[DFT (PBEsol)] Si at the fcc Ir Σ9 (221)[11̄0] symmetric tilt GB, A = 0.89 nm² per solute (remark: the same calculation in r2SCAN missed its lab check): segregation energy from a substitutional site in bulk Ir (negative if bound) (most stable site) = -0.59 eV